[r²SCAN] In4AlP3Sb2 (I-4m2): elastic constant C13 = 45.91 GPa, elastic constant C33 = 85.57 GPa, elastic constant C44 = 40.17 GPa, Poisson's ratio (Hill average) = 0.278, Vickers hardness (empirical estimate) = 4.692 GPa, longitudinal speed of sound in a polycrystal = 4.569 km/s
[PBEsol] MgTaRu₂ (P4/mmm): elastic constant C13 = 108.6 GPa, elastic constant C33 = 253.8 GPa, elastic constant C44 = 80.38 GPa, Poisson's ratio (Hill average) = 0.282, longitudinal speed of sound in a polycrystal = 5.267 km/s, transverse speed of sound in a polycrystal = 2.902 km/s
[PBEsol] Np₂Rh₂Sn (P4/mbm): elastic constant C13 = 122.4 GPa, elastic constant C33 = 168.1 GPa, elastic constant C44 = 36.84 GPa, largest spin moment on one atom = 3.070 μB, Poisson's ratio (Hill average) = 0.388, longitudinal speed of sound in a polycrystal = 3.700 km/s
[PBEsol] TaMnPd6 (P4/mmm): elastic constant C13 = 164.7 GPa, elastic constant C33 = 301.9 GPa, elastic constant C44 = 128.2 GPa, largest spin moment on one atom = 4.053 μB, Poisson's ratio (Hill average) = 0.300, longitudinal speed of sound in a polycrystal = 5.194 km/s
[PBEsol] Ba₂AgNiSb₂ (P6̄m2): elastic constant C13 = 29.63 GPa, elastic constant C33 = 65.80 GPa, elastic constant C44 = 26.67 GPa, largest spin moment on one atom = 0.159 μB, Poisson's ratio (Hill average) = 0.293, longitudinal speed of sound in a polycrystal = 3.587 km/s
[PBEsol] CaGaAsO (P6₃mc): elastic constant C13 = 35.12 GPa, elastic constant C33 = 95.57 GPa, elastic constant C44 = 30.73 GPa, Poisson's ratio (Hill average) = 0.264, longitudinal speed of sound in a polycrystal = 5.128 km/s, transverse speed of sound in a polycrystal = 2.904 km/s
[r²SCAN] YTiPt₂ (P4/mmm), on the lattice of YHfPt2: elastic constant C13 = 85.72 GPa, elastic constant C33 = 181.6 GPa, elastic constant C44 = 19.55 GPa, Poisson's ratio (Hill average) = 0.378, longitudinal speed of sound in a polycrystal = 3.576 km/s, transverse speed of sound in a polycrystal = 1.584 km/s
[HSE06] BaSrSTe (R3m): elastic constant C13 = 26.75 GPa, elastic constant C33 = 63.48 GPa, elastic constant C44 = 30.09 GPa, Poisson's ratio (Hill average) = 0.249, longitudinal speed of sound in a polycrystal = 3.899 km/s, transverse speed of sound in a polycrystal = 2.253 km/s
[rVV10] FeCoPd₆ (P4/mmm): elastic constant C13 = 139.7 GPa, elastic constant C33 = 213.0 GPa, elastic constant C44 = 87.01 GPa, largest spin moment on one atom = 3.295 μB, magnetocrystalline anisotropy (positive for an easy axis) = -0.006 meV/atom, magnetocrystalline anisotropy per volume (positive for an easy axis) = -0.060 MJ/m³
[HSE06] Au₂NiSn (P4/mmm): elastic constant C13 = 117.0 GPa, elastic constant C33 = 153.1 GPa, elastic constant C44 = 15.45 GPa, Poisson's ratio (Hill average) = 0.436, longitudinal speed of sound in a polycrystal = 3.373 km/s, transverse speed of sound in a polycrystal = 1.134 km/s
[r²SCAN] NiPbCl₆ (R3̄): elastic constant C13 = 22.21 GPa, elastic constant C33 = 53.44 GPa, elastic constant C44 = 17.40 GPa, Poisson's ratio (Hill average) = 0.317, longitudinal speed of sound in a polycrystal = 3.293 km/s, transverse speed of sound in a polycrystal = 1.704 km/s
[vdW-DF-cx] ZrIr₂Au (P4/mmm): elastic constant C13 = 208.2 GPa, elastic constant C33 = 367.9 GPa, elastic constant C44 = 156.1 GPa, Poisson's ratio (Hill average) = 0.295, longitudinal speed of sound in a polycrystal = 4.915 km/s, transverse speed of sound in a polycrystal = 2.649 km/s